DD-r2SCAN predicts that a vacancy of Si next to interstitial H in α-quartz SiO2 in P3221 (net spin 0 μB at charge -1 and 1 μB at charge -2) (remark: a lower electronic state was found; one charge is never the lowest (negative U); such values missed their lab check) has a vertical optical transition energy for electron ionization at q = -2 of 8.48 eV and a vertical emission energy for radiative hole capture at charge state -2 of 2.10 eV.

r2SCAN on HSE06 geometries predicts that a S–Nb defect pair (S_O–Nb_Hf) in monoclinic HfO2 (charge -1, spin 1, on the O site with 3 Hf at a mean 2.08 Å, about C1 symmetry, nucleus: O with 3 Hf at 2.12 to 2.23 Å and 1 Nb at 2.17 Å, 2.17 Å from the atom with the most spin) has a site spin magnetisation (Voronoi-cell integration) of 0.071 electrons.

r2SCAN on r2SCAN+rVV10 geometries gives a C atom (bonded to H and 2 C; one of 6 alike) of intact adsorbed Mg(EtCp)2 on surface-hydroxylated (0001) α-Al2O3 (areal density of bridging OH = 15.3 nm⁻²) (at a coverage of 0.73/nm²) (remark: partly dissociated, with a bond stretched by over 18%) a ground-state q_Bader(C) of -0.10 e, a q_Bader(C) with the core hole (hole charge included) of -1.25 e, a change in adsorbate Bader electron population from the ground state to the core-hole state (overestimates electron transfer) of 0.12 and a range of initial-state C 1s core-level shifts among like atoms (max − min) of 0.60 eV.